compound, space group, case, functional, remark, result
Cd2MgZnO4, No. 1, -, HSEsol, -, calculated band gap 1.90 eV
CdSbP, No. 5, "(100)-oriented surface, 6.6 Å thick layer", hybrid DFT (HSE06), -, ionization energy 4.64 eV
Sr2Cu4ZnSi3, C222, "Ga substituting for Si (4-fold site), 1 in 9", hybrid DFT (HSE06), -, "near-Fermi-level density of states (DOS, window half-width ≈ 0.4 eV) 0.315 states/eV per atom"
clinohedrite (CaH2ZnSiO5), -, "neutral H vacancy (site 2 of 2), 40-atom supercell", hybrid DFT (HSE06), -, average displacement of first-nearest-neighbor atoms away from the defect site 0.539 angstrom; maximum displacement of a host atom from its unrelaxed position 0.592 angstrom
Ba3Ca4, No. 139, -, DFT (r2SCAN), -, calculated band gap 0.00 eV
Sc6Ga2N, Fm-3m, "(111) surface, 15.0 Å film", DFT (r2SCAN), -, "near-Fermi-level density of states (DOS, window half-width ≈ 0.2 eV) 0.954 states/eV per atom"
SnGeTe2, No. 6, "Al-on-Ge substitution (site 2 of 2), 1 out of 8", PET-OMat-S (machine-learned potential), -, energy of substitution -0.04 eV
CuCoS2, No. 166, "(11-20)-oriented surface, 11.6 Å thick layer", HISS, -, ionization energy 6.52 eV
BaPdSiGe2, No. 107, -, hybrid DFT (HSE06), -, "near-Fermi-level density of states (DOS, window half-width ≈ 0.4 eV) 0.297 states/eV per atom"
USbTe, No. 129, "neutral U vacancy, 24-atom supercell, referenced to the pure elements", hybrid DFT (HSE06), doubtful: it includes the strain energy of another functional's geometry, E_f 3.80 eV
Sc10Ge3Te3, P-62m, "Bi substituting for Sc (next to 3 Ge, 10 Sc and 2 Te), 1 in 20", r2SCAN+rVV10+SOC, -, "near-Fermi-level density of states (DOS, window half-width ≈ 0.4 eV) 0.749 states/eV per atom"
WSnS2Se2, No. 8, -, r2SCAN+rVV10, -, average spacing between neighboring layers 6.169 angstrom
Pb6S5Te, No. 12, "(100)-oriented surface, 10.4 Å thick layer", sX-LDA, -, ionization energy 4.44 eV
L21 MnCo2Al, -, "Ir-on-Co substitution, 1 out of 16", vdW-DF-C09, doubtful: it includes the strain energy of another functional's geometry, energy of substitution -0.37 eV
Y5Rh2Pt, No. 69, "neutral Rh vacancy, 32-atom supercell", rev-vdW-DF2, -, "near-Fermi-level density of states (DOS, window half-width ≈ 0.4 eV) 0.926 states/eV per atom"
Mg2C, No. 164, -, rSCAN, doubtful: it includes the strain energy of another functional's geometry, enthalpy of formation 0.55 eV/atom